Simulation summary

| formula | symmetry | case | theory | remark | result |
|---|---|---|---|---|---|
| Al/Ta co-substituted rutile TiO$_{2}$ (4 Al and 4 Ta per 8 f.u., each replacing one Ti) | - | lowest arrangement found, stress-free, space group P-421m, the ideal rutile cell's axes a ≤ b, single domain at 0 K and fixed strain | LDA | the same calculation in r2SCAN+rVV10 missed its lab check; undoped rutile TiO2 comes out much too soft | mean static relative permittivity 26.6; static k-value in the a direction 30.9; static ε$_{r}$ along b 30.9; static permittivity ε$_{c}$ 18.0 |
| aqueous H$_{2}$O$_{2}$ + Hf(OH)$_{3}$(OHf(OH)$_{3}$) reaction that gives Hf(OH)$_{3}$(OOH) + Hf(OH)$_{4}$ | - | 1 M undissociated species in pure water, implicit solvent only | r2SCAN-D4/SMD//B3LYP-D4 | checked against only a few measurements | free-energy change ΔG from reactants to products at 25 °C -0.2 kJ mol⁻¹ |
| HfZrO$_{4}$ | Pc | Si-Si pair (Si$_{\mathrm{Hf}}$–Si$_{\mathrm{Hf}}$), polar orthorhombic phase, Hf and Zr in alternate (001) planes, charge 0, atom: Si with 5 O at 1.70 to 1.87 Å, part of the defect | r2SCAN ΔSCF | such values missed their lab check; the frozen core may make Si's shifts 10 to 20% too large | Si 2p binding energy minus that of silicon substituting for hafnium in charge state 0 -0.22 eV; Si 2p BE shift due to initial-state effects, relative to the Si-on-Hf defect at q = 0 0.02 eV; core-hole screening contribution to the Si 2p binding-energy shift with respect to substitutional Si_Hf with charge 0 -0.24 eV |
| AlI$_{3}$ on Al/Co-terminated CoAl(110) | - | - | detailed balance with unit sticking on rev-vdW-DF2 | this method missed its lab check on binding energies; an adsorbate has partly split | log10(k$_{d}$/s⁻¹) for desorption at 200 °C -19.5; log10(k$_{d}$/s⁻¹) for desorption at 300 °C -13.1; log10(k$_{d}$/s⁻¹) for desorption at 400 °C -8.7 |
| free pair of neutral yttrium and lanthanum atoms | - | lowest electronic state found, head-on collision, vs. center-of-mass energy | scalar-relativistic LDA | not checked against measurements | classical turning point at 1000 eV 0.703 Å; classical turning point at 3000 eV 0.503 Å |
| amorphous HfO$_{2}$ bearing 6.7 OH groups per square nanometer | - | surface Hf atom (bonded to 6 O, and to O of the adsorbate; 3.2 Å below the adsorbate-free surface's top heavy atom) beside intact adsorbed SiMe3(OMe), adsorbate coverage of 0.84 per nm² | PBEsol ΔSCF on r2SCAN+rVV10 geometries | its lab check passed, but had no case like this; one small patch, and a learned potential made the glass; its calibration, in a metal, may not carry over; less sure for a transition metal in a compound | Hf 4f7/2 BE (vs. E$_{vac}$ of the adsorbate-free surface, one-point calibration to experiment) 20.45 eV |
| SiIN(CH$_{3}$)$_{2}$(a) → N(CH$_{3}$)$_{2}$(a) + SiI(a) on the Si-terminated (111) surface of TiSi$_{2}$ with the C54 structure | - | - | rev-vdW-DF2 | not checked against measurements | Δ$_{r}$E for separately adsorbed species 0.11 eV |
| 3C-SiC | - | C-site Cu (Cu$_{\mathrm{C}}$), +3 charge state, Cu relaxes to an interstitial-like position next to the vacated site | PBEsol (partly with r2SCAN force constants) + T-matrix | not checked against measurements; the defect's scattering is probably a little low; a weak resonance can come from the cell's size; from a small supercell, whose images affect the defect strongly | ν$_{res}$ for phonon scattering 3.6 THz |
| InGaZnO$_{4}$ | P2/m | Ga and Zn ordered in rows, atom: In with 6 O at 2.15 to 2.21 Å | r2SCAN ΔSCF | such values missed their lab check | In 3d core-level binding energy shift relative to the average over In sites in the perfect crystal 0.03 eV |
| pristine (100) surface of TiN | - | reaction Mo(PhEt)2 → Mo(PhEt)* + PhEt* (Mo(PhEt)2 = bis(ethylbenzene)molybdenum) at a full inhibitor layer of butylphosphonic acid (bound by BuPO3H2 → PC4H10O3* + ½ H2; 5.6 per nm²), 1.78 nm² of surface per supercell | r2SCAN+rVV10 | not checked against measurements; a surface atom is drawn up, over an unknown barrier; from a constrained structure, not a true saddle; its electronic state is in doubt; the inhibitors move aside, over an unknown barrier | E$_{TS}$ relative to the separated reactants 10.49 eV; energy barrier with respect to the adsorbed state 11.00 eV; transition-state destabilization by the inhibitor (positive if raised), inhibited minus uninhibited surface at their respective best sites 10.51 eV |
| a-In-Zn-O (cation ratio In:Zn = 1:5) | - | H atom (neighbours Zn at 1.71 Å (which has 3 O), Zn at 1.84 Å (3 O), In at 2.15 Å (4 O); nearest O at 2.75 and 2.79 Å) at an O vacancy holding one H (charge +1; as H on metal; the missing O was bonded to 1 In and 3 Zn; nearest metals Zn at 1.9 Å, Zn at 2.0 Å, In at 2.4 Å, Zn at 2.8 Å and Zn at 3.1 Å) | r2SCAN | such values missed their lab check, which had only other elements; a learned potential made the glass | quadrupolar coupling C_Q(²H) 0.043 MHz; electric-field-gradient (EFG) asymmetry η 0.62 |
| Co | Fm$\bar{3}$m | C in an interstitial position (C$_{\mathrm{i}}$), FM, ground-state site, C–Co CN = 6, μ_C = μ(diamond) | PBEsol on rescaled RPBE geometries | the same calculation in RPBE missed its lab check on heats of solution | solution energy E$_{sol}$ excluding zero-point energy 0.24 eV |